DFT results

## TaAl2 (Pnma)
r2SCAN results
calculated E_gap with SO coupling: 0.00 eV

## Ca3Pd2Sn7 (Cmmm)
r2SCAN results
calculated E_gap with SO coupling: 0.00 eV

## Sc2RhIr (P4/mmm)
r2SCAN results
calculated E_gap with SO coupling: 0.00 eV

## PdMo6Te6 (C2)
r²SCAN+rVV10 results
calculated E_gap with SO coupling: 0.00 eV

## Ta2RuPd6 (C2/m)
r2SCAN results
calculated E_gap with SO coupling: 0.00 eV

## NbRh6Ir2 (C2/m)
r2SCAN results
calculated E_gap with SO coupling: 0.00 eV

## Sn3Te2Se (Immm)
HSE06 results
calculated E_gap with SO coupling: 0.15 eV

## RaMgAs2 (Fmm2)
HSE06 results
calculated E_gap with SO coupling: 0.06 eV

## HfGa2 (Imma)
r2SCAN results
calculated E_gap with SO coupling: 0.00 eV

## HfTa5Mo6 (Immm)
r2SCAN results
calculated E_gap with SO coupling: 0.00 eV

## W4Rh5Cu (Pmmm)
r2SCAN results
calculated E_gap with SO coupling: 0.00 eV

## BiAuTe2 (R-3m)
HSE06 results
calculated E_gap with SO coupling: 0.00 eV

## La10In3Te3 (P-62m)
r2SCAN results
calculated E_gap with SO coupling: 0.00 eV

## PaTi4S8 (R-3m)
r2SCAN results
calculated E_gap with SO coupling: 0.00 eV

## ScAu6In (C2/m)
r2SCAN results
calculated E_gap with SO coupling: 0.00 eV

## Hf3Ru5B2 (P4/mbm)
r2SCAN results
calculated E_gap with SO coupling: 0.00 eV

## Fe3Ni2Ir4 (C2/m)
r2SCAN results
calculated E_gap with SO coupling: 0.00 eV

## K4La3US8 (R-3m)
r²SCAN+rVV10 results
calculated E_gap with SO coupling: 0.28 eV

## HfZrNi (Fmmm)
r2SCAN results
calculated E_gap with SO coupling: 0.00 eV

## PtZn2 (Cmcm)
r2SCAN results
calculated E_gap with SO coupling: 0.00 eV

## Ba8PdAgAu2 (P2/m)
r2SCAN results
calculated E_gap with SO coupling: 0.00 eV

## W2CoIr (P4/mmm)
r2SCAN results
calculated E_gap with SO coupling: 0.00 eV

## Rh4Ir5 (I4/mmm)
r2SCAN results
calculated E_gap with SO coupling: 0.00 eV

## Mg4Ag5Bi (P4/mmm)
r2SCAN results
calculated E_gap with SO coupling: 0.00 eV